Simulation summary

Sc6Co5 (space group Immm); r2SCAN; density 5.13 g/cm³; energy above competing phases 60 meV/atom; cohesive energy 4.55 eV/atom; states at Fermi level 0.38 per eV per atom